Computed values

[r2SCAN+rVV10] bare β-Si3N4(0001), surface Si atom (bonded to 3 N, and to C of the adsorbate; 0.2 Å below the adsorbate-free surface's top heavy atom) beside intact adsorbed AlMe2Cl, coverage 0.67 per nm² (remark: the surface is metastable, as it has a lower form; at best metastable, as a reacted form is lower): shortest bond length Si-N = 1.63 Å, longest bond length Si-N = 1.82 Å, bond length Si-C (to the adsorbate) = 1.90 Å